Relaxed structures from a DFT study of interstitial O near the interface of amorphous La2O3 on amorphous SiO2

They can include metastable forms and reference structures, such as a clean host or a free molecule. Learned potentials proposed many of the starting structures, and made any amorphous part.

A periodic cell (La36O125Si35, charge -2), relaxed in r2SCAN:
196
Lattice="11 0 0 0 11 0 0 0 26.0342" pbc="T T T"
La 4.939 10.479 0.009
Si 1.404 3.901 0.079
O 4.668 5.777 0.053
O 5.756 8.132 0.285
O 1.01 8.196 0.313
La 1.379 0.865 0.436
O 7.462 10.8 0.566
La 8.778 3.005 0.74
O 10.012 0.435 0.798
O 2.792 3.365 0.812
La 10.364 6.469 0.855
O 0.173 3.338 0.978
O 3.067 10.464 1.075
La 2.851 7.054 1.365
O 6.061 3.286 1.495
O 8.799 5.001 2.152
O 5.423 10.602 2.418
O 9.549 8.326 2.545
La 7.26 9.01 2.453
O 0.927 6.138 2.565
La 6.437 5.342 2.671
O 8.608 2.056 2.82
O 1.316 0.913 2.938
O 4.094 5.737 2.933
La 10.068 0.041 3.261
La 2.711 3.835 3.283
La 6.345 1.611 3.366
O 2.751 8.312 3.379
La 3.185 10.628 3.463
O 6.383 7.506 3.997
O 4.017 2.193 4.097
La 9.607 3.923 4.191
La 0.194 7.575 4.198
O 7.948 10.253 4.378
O 6.911 4.081 4.463
O 0.982 3.681 4.836
O 0.307 9.841 4.912
O 10.123 1.658 5.013
La 4.014 7.141 4.956
O 3.564 4.917 5.601
O 9.98 5.802 5.612
La 1.264 1.514 5.723
O 6.354 1.476 5.704
O 3.001 10.681 5.976
O 1.797 7.35 6.08
La 7.409 8.516 6.056
La 5.333 3.493 6.165
La 8.465 0.969 6.435
La 1.433 5.112 6.761
O 5.25 8.173 6.848
La 1.285 9.433 7.061
O 8.732 3.086 7.548
O 7.348 10.287 7.618
O 10.578 0.161 7.744
O 1.502 2.757 7.691
La 4.841 10.522 7.705
La 8.798 5.594 7.786
O 8.864 7.913 7.785
O 6.267 4.947 8.037
O 4.998 2.007 8.272
O 10.907 5.202 8.601
O 2.773 9.922 8.67
O 2.892 5.377 8.85
La 4.823 6.778 9.071
La 10.559 2.746 9.155
La 7.008 2.943 9.246
La 9.277 9.791 9.176
La 3.148 2.918 9.389
O 5.159 9.116 9.798
O 8.835 1.342 10.028
O 8.54 4.519 10.127
La 1.152 6.04 10.471
O 0.071 8.53 10.487
O 1.111 3.628 10.719
O 2.61 1.205 10.926
La 2.833 9.801 10.9
O 6.126 6.57 11.099
O 3.179 7.252 11.139
O 8.452 9.799 11.406
O 6.46 2.4 11.537
O 4.102 3.805 11.531
La 6.338 8.833 11.726
La 8.011 5.351 12.144
La 8.466 1.142 12.239
Si 5.335 3.172 12.399
O 4.814 10.541 12.427
La 1.948 2.566 12.607
O 10.605 6.251 12.628
La 10.238 8.731 12.657
La 4.198 6.085 12.856
O 10.973 1.394 12.967
O 1.504 9.669 13.017
O 8.766 3.356 13.237
O 5.963 4.444 13.163
O 1.875 5.055 13.16
O 4.583 2.081 13.386
O 8.135 7.601 13.403
Si 4.687 0.473 13.721
Si 0.512 5.623 13.833
O 5.635 7.698 13.891
O 9.426 10.668 13.98
O 3.236 0.228 14.41
Si 10.542 0.747 14.416
Si 2 10.162 14.466
O 10.676 4.487 14.637
Si 7.072 7.726 14.647
O 6.004 0.29 14.665
Si 9.383 3.485 14.73
O 0.905 6.843 14.886
O 0.793 0.01 15.169
O 9.899 2.022 15.218
O 2.532 8.851 15.263
O 3.458 6.287 15.406
O 7.276 9.128 15.447
O 8.206 4.07 15.69
O 7.334 6.534 15.712
Si 2.208 7.337 15.734
Si 6.638 10.517 15.971
O 5.553 4.698 16.14
Si 7.136 5.079 16.404
Si 4.116 5.282 16.622
O 7.753 0.435 16.68
O 2.97 4.232 16.936
O 5.413 10.219 16.982
O 2.085 7.417 17.336
O 4.418 6.34 17.822
O 9.831 1.625 17.907
Si 8.288 1.262 17.992
O 0.619 4.088 17.998
O 7.45 5.115 17.992
O 1.312 1.941 18.144
O 7.347 2.567 18.224
Si 2.18 3.355 18.184
Si 3.314 7.375 18.417
O 3.675 2.461 18.489
Si 5.179 9.886 18.553
Si 10.852 2.75 18.674
O 3.973 8.82 18.652
Si 7.953 3.893 18.975
O 6.566 9.207 19.125
O 9.501 3.748 19.188
O 8.041 0.354 19.31
O 4.841 0.221 19.383
Si 3.835 1.476 19.721
O 2.335 4.145 19.726
O 2.748 6.812 19.79
Si 7.701 9.973 20.003
O 2.5 0.786 20.336
O 0.151 2.264 20.316
O 9.103 9.19 20.27
O 7.26 4.067 20.465
Si 2.604 5.42 20.608
Si 1.068 1.154 21.006
O 4.516 2.327 20.98
O 0.175 10.784 21.093
O 0.393 8.179 21.208
O 4.037 5.072 21.328
Si 10.364 9.43 21.29
O 6.966 10.274 21.421
O 1.552 5.88 21.8
Si 4.424 3.625 21.914
Si 7.364 3.816 22.04
Si 1.407 7.441 22.229
O 2.939 8.059 22.226
O 7.993 2.372 22.498
O 1.526 1.561 22.552
O 5.851 3.822 22.677
O 8.141 5.007 22.809
O 9.678 9.442 22.763
Si 6.389 10.097 22.875
O 4.844 9.654 23.059
O 3.416 3.368 23.183
Si 3.942 8.35 23.431
O 6.412 0.518 23.667
Si 2.404 2.195 23.73
O 0.91 7.766 23.746
O 7.264 9.007 23.696
Si 7.599 1.636 23.888
O 4.968 7.179 23.857
Si 8.854 8.708 23.904
O 9.098 7.127 23.984
Si 8.385 5.685 24.248
O 8.86 0.835 24.546
O 1.336 2.96 24.733
O 3.362 1.345 24.752
O 3.114 8.7 24.807
O 1.005 10.341 24.759
Si 1.403 8.826 24.92
O 7.062 2.665 24.986
O 6.984 6.016 25.046
O 9.296 4.886 25.272
Si 5.61 6.849 25.331
O 9.243 9.293 25.367
La 4.898 3.501 25.561
O 1.429 5.479 25.923
Si 8.892 10.819 25.858

A periodic cell (La36O125Si35), relaxed in r2SCAN:
196
Lattice="11 0 0 0 11 0 0 0 26.0342" pbc="T T T"
O 4.572 5.748 0.015
La 4.912 10.431 0.046
Si 1.327 3.843 0.1
O 5.699 8.09 0.27
O 0.949 8.155 0.285
La 1.333 0.794 0.471
O 7.415 10.765 0.532
O 9.961 0.411 0.777
La 8.707 2.965 0.756
O 2.714 3.289 0.818
La 10.328 6.413 0.868
O 0.095 3.305 1.004
O 3.019 10.38 1.075
La 2.809 7.041 1.375
O 6.05 3.264 1.531
O 8.762 4.981 2.143
O 5.391 10.575 2.412
La 7.248 8.982 2.464
O 0.891 6.108 2.559
O 9.525 8.321 2.562
O 8.582 2.024 2.827
La 6.445 5.318 2.752
O 1.285 0.865 2.914
O 4.089 5.734 2.918
La 10.037 0.023 3.274
La 2.728 3.819 3.299
La 6.33 1.554 3.425
O 2.706 8.285 3.388
La 3.154 10.604 3.475
O 6.388 7.488 4.022
O 4.011 2.158 4.084
La 9.652 3.907 4.165
La 0.196 7.575 4.204
O 7.901 10.271 4.361
O 6.934 4.033 4.514
O 1.001 3.653 4.838
O 0.285 9.836 4.935
O 10.114 1.659 5.013
La 4.015 7.145 4.959
O 3.585 4.915 5.59
O 10.007 5.776 5.605
O 6.297 1.424 5.766
La 1.247 1.494 5.753
O 2.998 10.667 5.966
O 1.808 7.35 6.086
La 7.42 8.537 6.073
La 5.341 3.495 6.2
La 8.457 1.001 6.449
La 1.442 5.109 6.747
O 5.262 8.182 6.86
La 1.3 9.424 7.072
O 8.732 3.093 7.578
O 7.381 10.303 7.639
O 10.589 0.202 7.746
O 1.523 2.769 7.694
La 4.86 10.568 7.68
La 8.814 5.604 7.764
O 8.896 7.93 7.788
O 6.275 4.963 8.05
O 5.02 2.027 8.303
O 10.92 5.216 8.59
O 2.798 9.956 8.663
O 2.91 5.407 8.841
La 4.844 6.816 9.04
La 10.582 2.762 9.151
La 9.302 9.826 9.173
La 7.023 2.969 9.276
La 3.17 2.953 9.381
O 5.187 9.158 9.803
O 8.872 1.368 10.054
O 8.562 4.551 10.141
La 1.172 6.074 10.433
O 0.135 8.59 10.516
O 1.139 3.674 10.723
O 2.626 1.237 10.928
La 2.848 9.833 10.886
O 6.144 6.609 11.116
O 3.2 7.293 11.108
O 8.504 9.841 11.433
O 4.166 3.835 11.521
O 6.516 2.417 11.584
La 6.371 8.886 11.7
La 8.051 5.384 12.134
La 8.519 1.173 12.253
Si 5.381 3.205 12.415
O 4.837 10.569 12.454
La 1.987 2.613 12.582
O 10.638 6.269 12.635
La 10.295 8.778 12.661
La 4.259 6.129 12.773
O 0.004 1.479 13.032
O 1.564 9.737 13.079
O 6.007 4.477 13.182
O 1.939 5.097 13.173
O 8.823 3.398 13.293
O 4.601 2.125 13.401
O 8.195 7.647 13.4
Si 4.737 0.52 13.729
Si 0.566 5.654 13.818
O 5.688 7.722 13.92
O 9.492 10.721 14.05
O 3.334 0.252 14.508
Si 10.597 0.811 14.467
Si 2.059 10.233 14.519
O 6.096 0.38 14.643
Si 7.137 7.784 14.631
O 10.774 4.52 14.685
Si 9.467 3.529 14.758
O 0.943 6.884 14.88
O 0.872 0.114 15.233
O 9.972 2.081 15.328
O 3.502 6.354 15.384
O 2.536 8.922 15.368
O 7.334 9.187 15.444
O 7.445 6.632 15.746
Si 2.228 7.387 15.724
O 8.323 4.147 15.755
Si 6.708 10.581 15.928
O 5.663 4.784 16.085
Si 7.239 5.171 16.378
Si 4.258 5.419 16.536
O 7.822 0.48 16.697
O 3.202 4.247 16.904
O 5.473 10.332 16.952
O 2.102 7.338 17.341
O 1.252 2.617 17.697
O 4.502 6.407 17.795
Si 8.325 1.202 18.049
O 7.429 5.182 18.006
O 9.934 1.374 18.104
O 7.604 2.638 18.241
Si 2.564 3.449 18.154
Si 3.362 7.418 18.375
O 10.301 4.005 18.509
O 3.957 8.896 18.523
Si 5.223 9.883 18.477
O 3.669 2.401 18.688
Si 10.956 2.487 18.662
Si 7.837 4.018 19.048
O 6.573 9.156 19.052
O 2.067 4.46 19.33
O 4.894 0.18 19.394
O 7.92 0.357 19.354
O 9.375 4.137 19.642
O 2.899 6.891 19.803
Si 3.853 1.307 19.868
Si 7.655 9.918 19.998
O 0.391 2.172 20.193
O 9.086 9.181 20.205
O 2.458 0.584 20.252
O 7.078 4.042 20.483
Si 2.543 5.482 20.492
Si 1.109 0.999 21.064
O 3.879 4.801 21.099
O 0.075 10.772 21.106
O 4.408 2.138 21.153
O 0.378 8.179 21.165
Si 10.299 9.375 21.286
O 6.902 10.147 21.403
O 1.488 5.875 21.67
Si 4.307 3.529 21.977
Si 7.243 3.804 22.081
Si 1.363 7.423 22.211
O 2.902 7.994 22.216
O 1.572 1.5 22.528
O 7.881 2.355 22.474
O 5.724 3.832 22.685
O 9.592 9.367 22.729
O 8.042 4.995 22.799
Si 6.328 10.037 22.875
O 4.779 9.609 23.023
O 3.281 3.391 23.218
Si 3.9 8.3 23.43
O 6.353 0.48 23.611
O 0.848 7.721 23.712
O 7.202 8.969 23.713
Si 2.355 2.156 23.792
O 4.94 7.136 23.828
Si 7.528 1.594 23.88
Si 8.789 8.659 23.913
O 9.032 7.081 23.979
Si 8.319 5.643 24.261
O 8.802 0.794 24.504
O 0.978 10.302 24.706
O 3.344 1.315 24.756
O 1.236 2.867 24.752
O 3.06 8.634 24.79
Si 1.353 8.785 24.902
O 6.985 2.624 24.965
O 6.922 5.962 25.061
O 9.245 4.825 25.247
Si 5.548 6.805 25.325
O 9.215 9.267 25.347
La 4.849 3.469 25.674
Si 8.848 10.792 25.837
O 1.373 5.413 25.907

A periodic cell (La36O125Si35), relaxed in r2SCAN:
196
Lattice="11 0 0 0 11 0 0 0 26.0342" pbc="T T T"
Si 1.308 3.86 0.084
La 4.835 10.411 0.072
O 5.617 8.045 0.27
O 0.852 8.168 0.34
La 1.282 0.824 0.498
O 7.342 10.828 0.553
O 9.898 0.443 0.797
La 8.647 2.951 0.773
O 0.054 3.265 0.919
O 2.678 3.334 0.851
La 10.273 6.402 0.899
O 2.95 10.361 1.101
La 2.751 7.036 1.38
O 6.067 3.274 1.542
O 8.744 4.968 2.184
O 5.338 10.545 2.439
La 7.217 8.979 2.458
O 0.856 6.076 2.589
O 9.483 8.315 2.602
La 6.449 5.31 2.815
O 1.25 0.887 2.92
O 8.559 2.025 2.855
O 4.09 5.748 2.904
La 10.012 0.022 3.291
La 2.726 3.83 3.322
La 6.311 1.518 3.443
O 2.661 8.273 3.406
La 3.102 10.597 3.489
O 6.389 7.489 4.029
O 4.023 2.167 4.077
La 9.653 3.907 4.186
La 0.196 7.577 4.224
O 7.866 10.287 4.343
O 6.955 4.029 4.568
O 1.004 3.643 4.867
O 0.295 9.844 4.946
O 10.102 1.656 5.021
La 4.016 7.162 4.955
O 3.606 4.927 5.58
O 10.016 5.781 5.618
O 6.269 1.402 5.786
La 1.223 1.482 5.784
O 3.012 10.659 5.963
O 1.823 7.354 6.105
La 7.442 8.544 6.061
La 5.346 3.499 6.221
La 8.446 1.037 6.46
La 1.468 5.107 6.756
O 5.286 8.19 6.852
La 1.334 9.425 7.09
O 8.748 3.115 7.581
O 7.417 10.31 7.629
O 10.627 0.238 7.72
O 1.546 2.775 7.704
La 4.896 10.586 7.657
La 8.844 5.622 7.771
O 8.929 7.946 7.77
O 6.309 4.976 8.055
O 5.061 2.035 8.314
O 10.954 5.229 8.599
O 2.841 10.011 8.659
O 2.956 5.397 8.827
La 4.891 6.822 9.03
La 9.342 9.849 9.142
La 10.605 2.788 9.16
La 7.048 2.988 9.293
La 3.194 2.927 9.39
O 5.245 9.169 9.793
O 8.908 1.379 10.039
O 8.606 4.548 10.157
La 1.256 6.072 10.423
O 0.228 8.619 10.468
O 1.181 3.67 10.726
La 2.902 9.837 10.88
O 2.677 1.238 10.963
O 6.221 6.617 11.103
O 3.287 7.298 11.073
O 8.562 9.856 11.391
O 4.248 3.838 11.471
O 6.562 2.364 11.586
La 6.438 8.895 11.68
La 8.118 5.39 12.144
La 8.579 1.169 12.244
Si 5.431 3.184 12.39
O 4.871 10.533 12.468
La 2.034 2.633 12.604
O 10.711 6.258 12.613
La 10.381 8.788 12.607
La 4.362 6.131 12.742
O 0.076 1.458 13.039
O 2.061 5.148 13.079
O 1.632 9.699 13.084
O 6.071 4.446 13.16
O 8.899 3.39 13.29
O 8.307 7.699 13.311
O 4.611 2.12 13.359
Si 4.751 0.522 13.713
Si 0.681 5.641 13.758
O 5.849 7.621 13.952
O 9.549 10.699 14.019
O 3.356 0.254 14.501
Si 10.652 0.778 14.463
Si 2.104 10.209 14.528
O 6.1 0.419 14.642
O 10.979 4.407 14.566
Si 7.315 7.817 14.595
Si 9.616 3.503 14.722
O 1.036 6.845 14.843
O 0.908 0.071 15.242
O 10.025 2.042 15.329
O 3.632 6.42 15.378
O 2.576 8.912 15.399
O 7.409 9.254 15.354
O 7.862 6.771 15.731
Si 2.292 7.363 15.716
O 8.582 4.231 15.758
Si 6.656 10.553 15.902
O 5.997 5.082 16.017
O 3.841 3.949 16.394
Si 7.572 5.328 16.371
Si 4.503 5.464 16.417
O 7.665 0.44 16.806
O 2.462 4.219 16.822
O 5.372 10.155 16.813
O 2.083 7.252 17.316
O 0.794 2.62 17.929
O 4.424 6.199 17.853
O 7.753 5.277 17.993
Si 8.084 1.191 18.163
O 7.469 2.689 18.207
Si 2.147 3.413 18.239
O 9.689 1.245 18.35
Si 3.311 7.276 18.381
Si 5.116 9.813 18.366
O 3.93 8.745 18.492
O 3.346 2.412 18.622
Si 8.098 4.004 18.932
Si 10.587 2.429 18.979
O 6.495 9.168 18.971
O 9.696 3.779 19.078
O 4.678 0.161 19.158
O 1.774 4.457 19.429
O 7.559 0.443 19.495
Si 3.684 1.282 19.741
O 2.804 6.825 19.82
Si 7.482 9.925 20.016
O 2.321 0.564 20.234
O 8.976 9.305 20.19
O 0.199 2.111 20.448
O 7.493 4.151 20.42
Si 2.398 5.447 20.547
O 4.37 2.083 20.98
O 3.728 4.704 21.072
Si 1.048 0.933 21.178
O 0.188 8.111 21.202
Si 10.158 9.355 21.325
O 0.045 10.689 21.266
O 6.678 9.92 21.406
O 1.415 5.891 21.763
Si 4.33 3.443 21.859
Si 7.368 3.835 21.993
O 2.757 8.081 22.239
Si 1.236 7.447 22.257
O 7.971 2.387 22.449
O 5.794 3.826 22.38
O 1.646 1.404 22.6
O 9.389 9.326 22.734
O 8.052 5.02 22.83
Si 6.199 10.055 22.909
O 4.638 9.693 23.143
O 3.46 3.236 23.209
O 6.324 0.559 23.476
Si 3.772 8.345 23.457
Si 7.507 1.64 23.831
Si 2.434 2.107 23.828
O 4.84 7.184 23.794
O 0.715 7.752 23.755
O 7.057 9.049 23.839
Si 8.638 8.684 23.986
O 8.857 7.111 24.111
Si 8.202 5.636 24.315
O 8.738 0.822 24.517
O 1.325 2.914 24.714
O 2.944 8.606 24.837
O 0.897 10.319 24.753
O 3.356 1.274 24.863
O 6.935 2.678 24.895
O 6.741 5.866 25.026
Si 1.245 8.796 24.954
O 9.132 4.848 25.319
Si 5.415 6.791 25.293
O 9.137 9.31 25.385
La 4.83 3.486 25.717
O 1.298 5.434 25.91
Si 8.778 10.838 25.858
O 4.39 5.753 25.97

A periodic cell (La36O125Si35), relaxed in r2SCAN:
196
Lattice="11 0 0 0 11 0 0 0 26.0342" pbc="T T T"
O 4.565 5.748 0.01
La 4.912 10.43 0.045
Si 1.326 3.842 0.101
O 5.699 8.088 0.271
O 0.948 8.155 0.286
La 1.333 0.793 0.47
O 7.413 10.766 0.531
O 9.96 0.413 0.775
La 8.707 2.965 0.756
O 2.714 3.289 0.818
La 10.326 6.414 0.868
O 0.095 3.304 1.005
O 3.02 10.379 1.073
La 2.808 7.041 1.375
O 6.05 3.265 1.531
O 8.762 4.982 2.143
O 5.391 10.573 2.411
La 7.247 8.982 2.463
O 0.889 6.107 2.56
O 9.525 8.325 2.565
O 8.583 2.025 2.826
La 6.447 5.318 2.755
O 1.285 0.862 2.912
O 4.09 5.736 2.916
La 10.037 0.022 3.273
La 2.731 3.819 3.299
La 6.332 1.553 3.425
O 2.704 8.285 3.389
La 3.155 10.604 3.473
O 6.389 7.488 4.022
O 4.012 2.156 4.082
La 9.657 3.907 4.162
La 0.197 7.575 4.205
O 7.899 10.273 4.359
O 6.936 4.032 4.516
O 1.004 3.652 4.837
O 0.283 9.837 4.938
O 10.114 1.66 5.012
La 4.015 7.146 4.959
O 3.587 4.915 5.589
O 10.011 5.774 5.604
O 6.295 1.421 5.767
La 1.247 1.493 5.751
O 3 10.666 5.964
O 1.81 7.351 6.088
La 7.421 8.538 6.072
La 5.343 3.495 6.202
La 8.457 1.002 6.448
La 1.444 5.108 6.746
O 5.263 8.183 6.859
La 1.301 9.425 7.072
O 8.733 3.093 7.579
O 7.383 10.303 7.639
O 10.59 0.208 7.748
O 1.527 2.768 7.692
La 4.862 10.569 7.678
La 8.817 5.604 7.764
O 8.899 7.93 7.785
O 6.276 4.964 8.049
O 5.023 2.028 8.305
O 10.922 5.214 8.589
O 2.798 9.965 8.662
O 2.911 5.406 8.84
La 4.844 6.815 9.04
La 10.584 2.757 9.147
La 9.303 9.826 9.172
La 7.025 2.971 9.278
La 3.172 2.952 9.382
O 5.186 9.158 9.802
O 8.873 1.37 10.055
O 8.561 4.555 10.141
La 1.172 6.072 10.432
O 0.134 8.589 10.514
O 1.139 3.672 10.722
O 2.627 1.237 10.929
La 2.85 9.834 10.884
O 6.144 6.61 11.116
O 3.2 7.292 11.107
O 8.505 9.841 11.431
O 4.166 3.835 11.521
O 6.517 2.418 11.585
La 6.372 8.887 11.698
La 8.051 5.385 12.135
La 8.52 1.173 12.253
Si 5.382 3.206 12.416
O 4.84 10.571 12.452
La 1.987 2.613 12.582
O 10.637 6.269 12.636
La 10.295 8.778 12.659
La 4.259 6.13 12.772
O 0.005 1.478 13.032
O 1.564 9.736 13.077
O 6.007 4.478 13.183
O 1.939 5.098 13.172
O 8.824 3.398 13.293
O 4.602 2.126 13.403
O 8.195 7.649 13.399
Si 4.737 0.52 13.728
Si 0.566 5.654 13.818
O 5.687 7.724 13.918
O 9.492 10.72 14.05
O 3.334 0.251 14.505
Si 10.598 0.81 14.467
Si 2.059 10.232 14.517
O 6.096 0.379 14.644
Si 7.136 7.784 14.63
O 10.774 4.519 14.684
Si 9.468 3.528 14.758
O 0.944 6.883 14.881
O 0.873 0.112 15.232
O 9.972 2.08 15.327
O 3.503 6.353 15.384
O 2.538 8.921 15.365
O 7.333 9.185 15.447
O 7.445 6.629 15.741
Si 2.229 7.386 15.723
O 8.324 4.146 15.755
Si 6.707 10.58 15.929
O 5.664 4.782 16.088
Si 7.24 5.17 16.377
Si 4.258 5.418 16.536
O 7.82 0.479 16.698
O 3.201 4.247 16.905
O 5.47 10.331 16.952
O 2.103 7.34 17.34
O 1.252 2.615 17.698
O 4.502 6.406 17.796
O 7.432 5.183 18.006
Si 8.324 1.203 18.05
O 9.933 1.373 18.103
O 7.604 2.639 18.241
Si 2.564 3.447 18.155
Si 3.362 7.418 18.376
O 10.302 4.005 18.508
O 3.957 8.894 18.526
Si 5.223 9.882 18.478
O 3.67 2.399 18.687
Si 10.956 2.486 18.662
Si 7.838 4.019 19.048
O 6.574 9.157 19.05
O 2.067 4.458 19.331
O 4.894 0.179 19.395
O 7.919 0.359 19.356
O 9.376 4.137 19.641
O 2.896 6.89 19.802
Si 3.854 1.307 19.868
Si 7.654 9.919 19.998
O 0.389 2.17 20.193
O 9.085 9.182 20.206
O 2.459 0.585 20.253
O 7.078 4.043 20.482
Si 2.542 5.481 20.492
Si 1.109 0.999 21.065
O 3.879 4.801 21.099
O 0.076 10.771 21.108
O 4.409 2.139 21.152
O 0.375 8.177 21.166
Si 10.298 9.375 21.288
O 6.898 10.146 21.402
O 1.488 5.874 21.671
Si 4.307 3.529 21.977
Si 7.243 3.805 22.08
Si 1.362 7.421 22.211
O 2.901 7.993 22.216
O 1.571 1.502 22.529
O 7.882 2.356 22.472
O 5.724 3.833 22.685
O 9.591 9.368 22.731
O 8.042 4.995 22.799
Si 6.325 10.04 22.874
O 4.776 9.611 23.025
O 3.282 3.392 23.218
Si 3.899 8.3 23.43
O 6.349 0.484 23.608
O 0.846 7.718 23.713
O 7.2 8.974 23.715
Si 2.355 2.157 23.793
O 4.942 7.138 23.826
Si 7.527 1.595 23.878
Si 8.787 8.66 23.914
O 9.025 7.082 23.98
Si 8.317 5.642 24.262
O 8.799 0.792 24.502
O 0.978 10.301 24.705
O 3.343 1.315 24.756
O 1.236 2.868 24.752
O 3.059 8.631 24.791
Si 1.352 8.784 24.902
O 6.986 2.626 24.964
O 6.917 5.955 25.061
O 9.245 4.826 25.247
Si 5.546 6.804 25.323
O 9.213 9.266 25.349
La 4.849 3.469 25.674
Si 8.846 10.793 25.836
O 1.371 5.413 25.909

A periodic cell (La36O125Si35, charge +1, net moment 1 μB), relaxed in r2SCAN:
196
Lattice="11 0 0 0 11 0 0 0 26.0342" pbc="T T T"
Si 1.383 3.956 0.038
O 4.552 5.797 0.008
La 4.882 10.467 0.074
O 5.755 8.107 0.279
La 1.369 0.962 0.535
O 0.966 8.27 0.484
O 7.426 10.926 0.644
La 8.733 3.032 0.675
O 10.006 0.477 0.813
O 0.116 3.346 0.845
O 2.726 3.431 0.862
La 10.319 6.479 0.862
O 3.029 10.541 1.153
La 2.805 6.961 1.407
O 6.081 3.236 1.519
O 8.748 5.035 2.12
La 7.251 8.933 2.397
O 5.402 10.511 2.433
O 0.872 6.021 2.595
O 9.522 8.325 2.586
O 8.68 2.089 2.754
La 6.475 5.255 2.828
O 4.101 5.657 2.955
O 1.387 1.019 3.051
La 10.068 0.028 3.268
La 6.48 1.475 3.269
La 2.762 3.75 3.373
O 2.721 8.259 3.404
La 3.18 10.583 3.531
O 6.411 7.458 4.007
La 9.728 3.928 4.1
O 4.248 2.153 4.222
La 0.21 7.557 4.201
O 7.91 10.384 4.263
O 7.039 3.892 4.554
O 1.041 3.619 4.868
O 0.286 9.826 4.921
O 10.044 1.678 5.009
La 4.02 7.126 4.971
O 5.925 1.163 5.622
O 3.617 4.865 5.611
O 10.042 5.761 5.597
La 1.149 1.438 5.833
La 7.395 8.619 6.014
O 2.909 10.668 5.99
O 1.824 7.334 6.099
La 5.369 3.511 6.213
La 8.401 1.093 6.424
La 1.437 5.086 6.773
O 5.245 8.239 6.794
La 1.24 9.366 7.091
O 10.453 0.26 7.617
O 8.617 3.107 7.571
O 7.346 10.393 7.569
O 1.453 2.764 7.742
La 8.789 5.634 7.729
O 8.845 7.973 7.71
La 4.785 10.559 7.656
O 6.266 5.005 8.015
O 5.043 2.067 8.244
O 10.893 5.241 8.581
O 2.717 9.97 8.653
O 2.893 5.368 8.835
La 4.82 6.802 9.036
La 9.242 9.863 9.132
La 10.515 2.83 9.198
La 6.979 3.01 9.326
La 3.137 2.914 9.386
O 5.152 9.137 9.753
O 8.835 1.37 10.039
O 8.571 4.557 10.12
La 1.178 6.061 10.442
O 0.117 8.611 10.44
O 1.124 3.658 10.72
O 2.618 1.216 10.932
La 2.811 9.813 10.887
O 6.12 6.566 11.075
O 3.194 7.274 11.075
O 8.464 9.818 11.367
O 4.165 3.791 11.507
O 6.501 2.369 11.604
La 6.341 8.855 11.663
La 8.039 5.354 12.141
La 8.492 1.119 12.246
Si 5.361 3.159 12.428
O 4.814 10.534 12.426
La 1.972 2.589 12.598
O 10.646 6.248 12.643
La 10.275 8.745 12.6
La 4.249 6.098 12.764
O 0.034 1.377 12.999
O 1.962 5.093 13.113
O 1.555 9.621 13.072
O 8.889 3.346 13.19
O 5.993 4.436 13.186
O 8.17 7.611 13.291
O 4.572 2.079 13.404
Si 4.703 0.466 13.717
Si 0.594 5.614 13.802
O 5.679 7.682 13.866
O 9.483 10.642 13.991
Si 10.598 0.715 14.429
O 3.293 0.184 14.476
Si 2.044 10.131 14.513
O 6.048 0.308 14.642
O 10.85 4.399 14.608
Si 7.141 7.735 14.553
Si 9.511 3.45 14.67
O 0.969 6.787 14.911
O 0.846 0.004 15.218
O 9.951 1.992 15.261
O 3.537 6.285 15.424
O 2.543 8.838 15.372
O 7.362 9.13 15.351
O 8.357 4.093 15.624
O 7.487 6.569 15.63
Si 2.247 7.305 15.763
Si 6.662 10.463 15.899
O 5.732 4.74 16.124
Si 7.318 5.125 16.312
Si 4.26 5.253 16.518
O 3.262 3.952 16.598
O 7.744 0.347 16.712
O 5.427 10.089 16.879
O 2.077 7.259 17.369
O 1.034 2.608 17.634
Si 2.483 3.269 17.849
O 7.7 5.147 17.898
O 4.362 6.101 17.895
Si 8.256 1.098 18.042
O 9.874 1.203 18.104
O 7.593 2.571 18.155
Si 5.204 9.7 18.427
O 3.47 2.206 18.531
Si 3.295 7.208 18.454
O 4.012 8.641 18.54
Si 10.797 2.407 18.68
O 9.86 3.734 18.736
O 2.209 4.68 18.669
Si 8.247 3.915 18.798
O 6.591 9.077 19.035
O 4.815 0.042 19.252
O 7.801 0.342 19.391
Si 3.798 1.181 19.741
O 1.33 4.607 19.848
O 2.771 6.87 19.932
Si 7.589 9.888 20.025
O 0.374 2.06 20.162
O 2.452 0.468 20.274
O 7.812 4.086 20.344
O 9.048 9.223 20.285
Si 2.366 5.539 20.746
O 4.456 2.082 20.923
O 3.692 4.672 21.028
Si 1.135 0.963 21.085
O 0.099 10.75 21.244
O 0.245 8.149 21.355
Si 10.232 9.409 21.392
O 6.765 10.053 21.405
Si 4.423 3.455 21.773
Si 7.512 3.856 21.902
O 1.556 5.992 22.074
O 5.911 3.897 22.162
O 2.782 8.252 22.347
O 8.066 2.416 22.447
Si 1.296 7.56 22.436
O 1.675 1.549 22.509
O 8.145 5.057 22.767
O 9.49 9.497 22.818
Si 6.28 10.131 22.908
O 3.64 3.224 23.181
O 4.724 9.776 23.188
O 6.399 0.622 23.52
Si 3.835 8.457 23.534
Si 7.577 1.711 23.833
Si 2.505 2.171 23.764
O 4.859 7.253 23.849
O 7.125 9.099 23.823
O 0.778 7.873 23.93
O 8.949 7.187 24.034
Si 8.708 8.764 23.996
Si 8.293 5.708 24.235
O 8.79 0.917 24.59
O 1.447 3.047 24.657
O 3.371 1.319 24.839
O 6.99 2.79 24.852
O 6.837 5.947 24.95
O 3.046 8.735 24.944
O 0.972 10.427 24.866
Si 1.34 8.916 25.098
O 9.225 4.939 25.259
Si 5.526 6.853 25.305
O 9.149 9.354 25.437
La 4.871 3.525 25.667
O 1.374 5.534 25.889
Si 8.845 10.9 25.907
